## Ti$_{3}$Pd$_{3}$Ge$_{2}$Si (space group No. 189), (10$\bar{1}$0)-oriented surface, film thickness 17.0 Å
r²SCAN results
work function Φ: 3.70 eV

## intermetallic Mg$_{4}$CuZn (space group No. 97), (100)-oriented surface, film thickness 13.1 Å
HSE12s results
work function Φ: 3.45 eV

## intermetallic VMo$_{4}$ (space group No. 12), (010)-oriented surface, film thickness 6.6 Å
rMS-RPBEl results
work function Φ: 4.59 eV

## intermetallic Y$_{3}$Rh$_{2}$PdIn$_{3}$ (space group No. 189), (10$\bar{1}$0)-oriented surface, film thickness 19.4 Å
SCAN+rVV10 results
work function Φ: 3.44 eV

## FeCoNi2 (space group P-3m1), (11-20) surface, 6.2 Å film
GGA-PBEsol results
work function Φ: 4.49 eV

## MgSc3Ru2 (space group P4/mmm), (110) surface, 6.8 Å film
GGA-PBEsol results
work function Φ: 3.94 eV

## intermetallic PdAgZn$_{2}$ (space group No. 123), (110)-oriented surface, film thickness 4.0 Å
GGA-PBEsol results
work function Φ: 4.57 eV

## intermetallic RhNi$_{3}$ (space group No. 221), (111)-oriented surface, film thickness 6.2 Å
r2SCAN+rVV10 results
remark: doubtful
work function Φ: 4.91 eV

## intermetallic Mg$_{2}$Au$_{3}$Bi (space group No. 123), (101)-oriented surface, film thickness 15.8 Å
r²SCAN results
work function Φ: 3.89 eV

## plutonium(III) chloride (space group No. 176), (0001)-oriented surface, film thickness 4.2 Å
r²SCAN results
remark: doubtful
work function Φ: 5.16 eV

## intermetallic MgWRh$_{2}$ (space group No. 123), (110)-oriented surface, film thickness 4.0 Å
MS-PBEl results
work function Φ: 4.41 eV

## intermetallic RhIn$_{2}$ (space group No. 225), (111)-oriented surface, film thickness 10.9 Å
HISS results
remark: doubtful
work function Φ: 4.08 eV

## TiCr2, (10-10) film, about 8 Å thick
GGA-PBEsol results
work function Φ: 4.10 eV

## Ti$_{2}$NAs (space group No. 160), (11$\bar{2}$0)-oriented surface, film thickness 9.4 Å
SCAN+rVV10 results
work function Φ: 4.28 eV

## intermetallic Mn$_{6}$Co$_{5}$Ni (space group No. 71), (001)-oriented surface, film thickness 18.0 Å
r²SCAN results
work function Φ: 4.34 eV

## intermetallic Yb$_{3}$Co (space group No. 62), (100)-oriented surface, film thickness 10.7 Å
GGA-PBEsol results
work function Φ: 2.89 eV